First-principles data

| Crystal | System | Theory | As self-force constant along the softest principal axis [eV/Å²] | Intermediate principal value of the onsite force-constant tensor Φ_ii of the arsenic atom [eV/Å²] | on-site force constant of As along the stiffest direction [eV/Å²] |
|---|---|---|---|---|---|
| bromellite (BeO) | substitutional As impurity at the O site, uncharged, spin magnetic moment 1 μ_B | DFT (r2SCAN) | 19.0 | 24.1 | 27.3 |